Q: What does PET-OMat-S (machine-learned potential) give for TaNbC2 (C2)?
A: The ΔH_f is -0.15 eV atom⁻¹.

Task: estimate the DFT-PBE result for PdSe2 (Pa-3) (remark: doubtful: it includes the strain energy of another functional's geometry).
Answer: ΔH_f -0.24 eV atom⁻¹

Task: estimate the PBE+D3 result for Sr5Al9 (R-3m) (remark: doubtful: it includes the strain energy of another functional's geometry).
Answer: ΔH_f -0.29 eV atom⁻¹

Task: estimate the DFT-PBEsol result for ZnSiN2 (R3m).
Answer: ΔH_f -0.62 eV atom⁻¹

Task: estimate the DFT-PBE result for TaWGe2Si2 (Amm2) (remark: doubtful: it includes the strain energy of another functional's geometry).
Answer: ΔH_f -0.18 eV atom⁻¹

Task: estimate the DFT-r2SCAN result for Ti6C5N (C2/m) (remark: doubtful: it includes the strain energy of another functional's geometry).
Answer: ΔH_f -1.21 eV atom⁻¹

Q: What does PET-OMat-S+D3(BJ) (machine-learned potential) give for wurtzite AlN (P63mc)?
A: The ΔH_f is -1.56 eV atom⁻¹.
When it is measured, the formation enthalpy is -318.4 kJ/mol (wurtzite, 300 K).

Task: estimate the WC result for InGa2Al3As6 (Cm) (remark: doubtful: it includes the strain energy of another functional's geometry).
Answer: ΔH_f -0.38 eV atom⁻¹